First-principles data

crystal & symmetry & case & experiment & functional & calculated minimum vertical band gap [eV] \\
\hline
Na2MgC2O6 & R-3 & - & - & DFT-PBE & 4.523 \\
PbSi$_{5}$N$_{8}$ & No. 166 & - & - & DFT-r2SCAN & 1.555 \\
NaCl-type sodium hydride & - & - & - & HSE06@PBE & 5.817 \\
Zr$_{3}$Si$_{3}$N$_{8}$ & No. 146 & +1% strain along the [0001] axis, no transverse cell relaxation & - & DFT-PBE & 2.431 \\
YSc$_{2}$In$_{2}$N$_{5}$ & No. 44 & -1% isotropic strain within the (001) plane & - & DFT-HSE06 & 1.997 \\
alpha-lithium oxide & - & - & - & PW91 & 5.401 \\
SnSi$_{2}$O$_{6}$ & No. 21 & +1.5% isotropic strain within the (100) plane & - & DFT-r2SCAN & 3.605 \\
ordered Sc$_{0.5}$In$_{1.5}$BN$_{3}$ & No. 8 & - & - & BLYP & 0.606 \\
rock-salt sodium bromide & No. 225 & +1.2% isotropic strain within the (001) plane & unstrained NaBr (NaCl structure, Fm-3m): band gap 7.5 eV (approximate value) & DFT-PBE & 4.026 \\
yttrium orthoaluminate & No. 156 & - & - & r²SCANh & 4.601 \\
Bi$_{5}$SbSe$_{4}$Te$_{5}$ & No. 8 & -2.4% isotropic strain within the (001) plane & - & HSE06@PBE & 0.502 \\
MgTaNbO$_{6}$ & No. 113 & +1.5% isotropic strain within the (100) plane & - & DFT-PBEsol & 2.461 \\
SiGe & P3m1 & - & - & GFN1-xTB (tight binding) & 0.658 \\
ordered LiTa$_{0.5}$Nb$_{0.5}$O$_{3}$ & No. 5 & uniaxial strain ε = +3% along [001] & - & PBE0@PBE & 6.718 \\
NaTa$_{3}$O$_{8}$ & No. 59 & uniaxial strain ε = -1.2% along [010] & - & HSE06@PBE & 5.064 \\
sodium germanate & No. 36 & at p = 20 GPa & - & GW (G₀W₀@PBE) & 5.395 \\